Simulation summary

According to r²SCAN, the (11-20) surface plane of Li$_2$SrSe$_2$ in P-3m1, No. 164 (10.7 Å thick film) has an electron affinity of 1.80 eV.
At the BEEF-vdW level, the (1 0 0) surface plane of Na$_3$GaI$_4$ in I4/mmm, No. 139 (16.0 Å thick film) shows an electron affinity of 2.74 eV.
At the HISS level, an isolated sheet of RhTeBr shows an electron affinity of 4.06 eV.
At the HSE06 level, the (1 0 0) surface plane of AgZn$_2$GaO$_4$ in I-42m, No. 121 (4.8 Å thick film) shows an electron affinity of 5.15 eV.
According to SCAN, the (1 1 0) surface plane of Cs$_2$KIrH$_6$ in Fm-3m, No. 225 (12.4 Å thick film) has an electron affinity of 1.16 eV.
At the r²SCAN level, the (11-20) surface plane of lithium sulphide in P6$_3$/mmc, No. 194 (7.8 Å thick film) shows an electron affinity of 1.36 eV.
According to r²SCAN, an isolated sheet of Hf$_2$PtS$_3$Se$_3$ has an electron affinity of 4.79 eV.
According to PBEsol, the (0 1 0) surface plane of Al$_6$PAs$_5$ in Cm, No. 8 (6.0 Å thick film) has an electron affinity of 5.16 eV.
According to HSE06, the (1 0 1) surface plane of scheelite-type scandium vanadate in I4$_1$/a, No. 88 (13.2 Å thick film) has an electron affinity of 3.34 eV.
At the r²SCAN level, the (010) surface of Ag2HgGeS3Se in Cm (15.9 Å film) shows an electron affinity of 5.15 eV.
At the rev-vdW-DF2 level, an isolated sheet of BiSbSTe$_2$ in Cm, No. 8 (thickness of 2 layers) (remark: doubtful) shows an electron affinity of 4.31 eV.
At the PBEsol level, the (1 0 0) surface plane of Ga$_2$AlN$_2$P in Imm2, No. 44 (8.5 Å thick film) shows an electron affinity of 3.90 eV.
According to PBEsol, the (11-20) surface of KNaGe2As2 in P3m1 (3.8 Å film) has an electron affinity of 2.39 eV.
According to rVV10, an isolated sheet of MoVPt$_2$Se$_8$ in P2, No. 3 (thickness of 2 layers) has an electron affinity of 4.93 eV.
At the r²SCAN+D3(BJ)-ATM level, the (11-20) surface plane of SrBiO$_3$ in R-3, No. 148 (9.1 Å thick film) shows an electron affinity of 4.25 eV.
At the HSE06+D3 level, an isolated sheet of Bi$_4$Sb$_2$Se$_4$Te$_5$ in Cm, No. 8 (number of layers: 1) (remark: doubtful) shows an electron affinity of 4.47 eV.
At the optPBE-vdW level, the (010) surface of AgBi2O3F in P21/m (8.9 Å film) shows an electron affinity of 3.31 eV.
According to r²SCAN, the (010) surface of α-PbO2 in Pbcn (11.9 Å film) has an electron affinity of 7.12 eV.
According to r²SCAN+D3(BJ), the (0 0 1) surface plane of ScSbO$_4$ in P2$_1$/c, No. 14 (7.9 Å thick film) has an electron affinity of 4.37 eV.
At the LAK level, the (11-20) surface plane of GaSiO$_3$ in P-31m, No. 162 (9.4 Å thick film) shows an electron affinity of 3.64 eV.
According to HSEsol, the (100) surface of IrSiTe in P21/c (17.3 Å film) has an electron affinity of 4.65 eV.
According to MS-PBEl, the (1 0 0) surface plane of ordered PdSe$_{0.5}$S$_{1.5}$ in P2$_1$, No. 4 (5.8 Å thick film) has an electron affinity of 4.44 eV.
At the HSE06 level, the (010) surface of K4ThO4 in C2/m (7.5 Å film) shows an electron affinity of 1.13 eV.
According to PBEsol, the (110) surface of HgSb2 in I41/amd (4.1 Å film) has an electron affinity of 3.70 eV.
At the HSE06 level, the (100) surface of InGa3Al2N6 in C2 (4.8 Å film) shows an electron affinity of 3.88 eV.
At the HSE06 level, the (1 0 0) surface plane of Cd$_2$SnSiP$_4$ in I-4, No. 82 (11.5 Å thick film) shows an electron affinity of 3.87 eV.
In experiments on SnSe2 (P-3m1), the electron affinity is 5.18 eV (n-type). According to rVV10, an isolated sheet of tin(IV) selenide in R-3m, No. 166 (thickness of 2 layers) has an electron affinity of 5.77 eV.
At the HISS level, the $\mathrm{Vac_{F}}^{0}$ defect (site 5 of 6) in a sheet of MnAs$_2$F$_{12}$ (simulation box of 45 atoms) shows an electron affinity of 8.25 eV.
At the PBEsol level, the (0 1 0) surface plane of ordered K$_{0.6}$Na$_{0.4}$I in Immm, No. 71 (10.3 Å thick film) shows an electron affinity of 1.87 eV.
At the sX-LDA level, the (1 0 0) surface plane of BeCu$_2$Br$_4$ in I-42m, No. 121 (8.4 Å thick film) shows an electron affinity of 3.28 eV.
According to r²SCAN+rVV10, the (11-20) surface plane of beta-strontium cyanamide (3.9 Å thick film) has an electron affinity of 1.46 eV.
At the HSE06 level, the (1 0 0) surface plane of thallium hexafluoroantimonate in C2/m, No. 12 (7.6 Å thick film) shows an electron affinity of 3.72 eV.